Relaxed structures from a DFT study of Zn2SnO4 (P4122) with Ti on 12.5% of the Zn sites (3.1×10²¹ cm⁻³); periodic array of neutral dopants, site beside 6 O, at the undoped r2SCAN lattice

They can include metastable forms, forms that only their symmetry keeps from distorting, and reference structures, such as a clean host or a free molecule. Many lattices were held, and may come from another functional.

A doped cell (Sn4TiZn7O16, net moment 1.4 μB), relaxed in r2SCAN on the undoped crystal's lattice:
{"group": "C2", "cell": {"a": 8.673, "b": 8.673, "c": 8.615, "beta": 90.0}, "sites": [["O", "4c", 0.11, 0.3652, 0.3826], ["O", "4c", 0.1132, 0.6328, 0.1145], ["O", "4c", 0.1212, 0.1313, 0.6206], ["O", "4c", 0.1227, 0.8697, 0.8835], ["O", "4c", 0.1309, 0.3895, 0.8665], ["O", "4c", 0.1311, 0.8771, 0.3661], ["O", "4c", 0.1338, 0.1241, 0.131], ["O", "4c", 0.1345, 0.6099, 0.6327], ["Sn", "4c", 0.1288, 0.6347, 0.8721], ["Sn", "4c", 0.1343, 0.366, 0.6228], ["Ti", "2a", 0, 0.2466, 0], ["Zn", "2b", 0, 0.7464, 0.5], ["Zn", "4c", 0.1136, 0.8849, 0.1258], ["Zn", "4c", 0.1138, 0.111, 0.3793], ["Zn", "4c", 0.2461, 0.4992, 0.2515]]}

A doped cell (16 O, 4 Sn, 1 Ti and 7 Zn atoms, net moment 1.1 μB), relaxed in r2SCAN on the undoped crystal's lattice:
28
Lattice="6.133 0 0 0 6.133 0 0 0 8.6148" pbc="T T T"
O 4.614 0.061 0.014
Ti 0 1.409 0
Sn 3.066 1.412 0
O 4.59 2.896 0.066
Zn 1.543 4.553 1.104
O 6.118 1.574 2.016
O 3.238 1.552 2.073
Zn 4.737 0 2.177
Sn 4.689 3.08 2.175
O 3.203 4.571 2.217
O 6.06 4.584 2.211
Zn 1.585 1.561 3.233
O 4.565 3.208 4.242
O 4.581 6.094 4.249
Sn 3.066 4.721 4.307
Zn 0 4.761 4.307
O 1.568 3.208 4.373
O 1.552 6.094 4.366
Zn 4.548 1.561 5.382
Zn 1.396 0 6.437
Sn 1.444 3.08 6.44
O 0.073 4.584 6.404
O 2.93 4.571 6.397
O 2.895 1.552 6.541
O 0.015 1.574 6.599
Zn 4.589 4.553 7.511
O 1.543 2.896 8.549
O 1.519 0.061 8.601
